FeO$_6$Sc$_3$ (Ibca) by r2SCAN+U => E$_f$ -3.4 eV per atom
AgAlCuFeTe$_4$ (Pmm2) by r2SCAN+rVV10 => largest atomic magnetic moment 3.41 μB, μ$_{0M}$ 0.00 T, E(lowest non-FM order) − E(FM) -325 meV per magnetic atom
MnO$_5$RhZr (P$\bar{1}$) by r2SCAN+U => volume 11 Å^3/atom
B$_2$GaSc$_2$ (Pmm2) by r2SCAN => volume 14 Å^3/atom
Y2Sc3Ni3 (P4/mmm) by r2SCAN => volume 20 Å^3/atom
bismuth indate (Pna2$_1$) by r2SCAN => compression modulus 105 GPa
dithallium triselenide (R$\bar{3}$m) by r2SCAN+rVV10 => compression modulus 46 GPa
MnO$_6$SrW (Pna2$_1$) by r2SCAN+U => largest atomic magnetic moment 2.54 μB, μ$_{0M}$ 0.00 T, E(lowest non-FM order) − E(FM) -13 meV per magnetic atom